First-principles data

C14H18Br2At2N2 (P-1) by DFT (PBEsol) (remark: doubtful) => reciprocal of the direction-averaged inverse hole effective mass 3.613 m₀